DFT results

Calculations on (2×1)-reconstructed Ge(100) carrying one H on every dimer atom and 0.8 adsorbed HF/nm² (1.28 nm² cell) with r²SCAN+rVV10 (remark: a rebuilt layer, which a real surface needn't reach; from a provisional projection) yield an ICOHP_avg,before of retained Ge–Ge back bonds for surface Ge that ends up bonded to 1 added F of -5.07 eV and a post-modification mean ICOHP of surviving Ge-Ge back bonds at surface Ge bonded to 1 added F of -5.14 eV. With RPBE, we obtain for grain-boundary diffusion of Ga along the (10-12)[1-210] symmetric tilt boundary of hcp Ru (remark: the same calculation in r2SCAN missed its lab check; may depend on the cell's width) an activation energy in the easiest direction minus the bulk value of -1.10 eV and a Qgb,min − Q_bulk + E_seg of -1.66 eV. Calculations on a Mn interstitial neighboring a substitutional Ga impurity in diamond cubic Si (space group No. 227) (charge +1, spin 5/2, about C3v symmetry, nucleus: Si with 4 Si at 2.34 to 2.42 Å and 1 Mn at 2.52 Å, 2.52 Å from the atom with the most spin, mean of 3 alike) with r²SCAN on HSE06 geometries yield a Voronoi spin population of the atom of 0.060 electrons. Calculations on an O atom (bonded to 1 In and 2 Ga; 3.38 Å from the defect) at interstitial H (charge -1; as H on metal; nearest metals In at 1.8 Å, In at 1.9 Å, Ga at 2.6 Å, Ga at 3.0 Å and Ga at 3.1 Å) in a-InGaO (In:Ga = 1:2) with r2SCAN meta-GGA (remark: not checked against measurements; a learned potential made the glass; usually not the lowest form at this charge; includes a lasting rearrangement of the glass; without the cell's charged background, about 0.2 eV higher per unit of positive charge; with the core hole its sign may differ) yield an O 1s XPS binding energy shift (initial-state approximation) referenced to the mean of all O sites in the defect-free film of 0.46 eV and an initial-state contribution to the O 1s binding energy shift, referenced to the same atom with no defect present of -0.19 eV. With BEEF-vdW on rescaled rev-vdW-DF2 geometries, we obtain for Si/Ti-terminated Ti5Si3(0001) with one Si atom 5.1 Å below the surface replaced by Ge (remark: the same calculation in rev-vdW-DF2 missed its lab check on pure metals; run without spin, though it may be magnetic) a substitution energy E_sub (Ge on the Si site, elemental solid reference states) of 0.28 eV. Calculations on an O atom (bonded to 4 In; 2.90 Å from the defect) at an O vacancy holding two H (charge +2; as one H on metal and a hydroxyl; the missing O was bonded to 4 In; nearest metals In at 2.2 Å, In at 2.2 Å, In at 2.2 Å, In at 2.7 Å and In at 3.8 Å) in a-InGaO (In:Ga = 3:1) with HSE06 on r²SCAN geometries (remark: such values missed their lab check; a learned potential made the glass) yield a C_Q(¹⁷O) of -2.02 MHz. With HISS, we obtain for Sn at the Hf position neighboring C at the O position in monoclinic HfO2 (space group No. 14) (on the O site with 4 Hf neighbours at a mean 2.20 Å, net spin 1 μB at charge -1 and 0 μB at charge -2) (remark: one charge is never the lowest (negative U); such values missed their lab check) an emission FWHM at 0 K for electron capture in charge state -1 of 0.52 eV. With LAK on r²SCAN geometries, we obtain for a Ga atom (bonded to 4 O at 1.82 to 1.87 Å) (the lower in coupling of 2 such) in In-Ga-Zn oxide (amorphous, 2:3:1 metal atomic ratio) (defect-free, quenched sample 5) (remark: such values missed their lab check; a learned potential made the glass) a ⁷¹Ga C_Q of -11.0 MHz.